According to DFT (PBEsol), orthorhombic Ti2TaVO8 (space group Pmm2, orthorhombic) (+1.5% shear deformation between [100] and [001]) has a density of states within about 0.4 eV of the Fermi energy of 0.305 states/eV per atom, a spin polarization near the Fermi level of 51.32 %, a maximum local spin moment of 1.299 μ_B, a total energy per atom referenced to zero strain of 0.511 meV atom⁻¹ and a stress in shear of 0.622 GPa. According to DFT (PBE), monoclinic Ni4GeSi (space group C2/m, monoclinic) has a density of states within about 0.4 eV of the Fermi energy of 0.547 states/eV per atom. At the DFT (PBEsol) level, rhombohedral ScTiN2 (space group R-3m, rhombohedral) shows a density of states within about 0.4 eV of the Fermi energy of 0.308 states/eV per atom and a ΔE relative to the P3m1 configuration of -4.773 meV atom⁻¹. At the DFT-LDA level, L10 PtNi (space group P4/mmm, tetragonal) shows a density of states within about 0.4 eV of the Fermi energy of 1.710 states/eV per atom.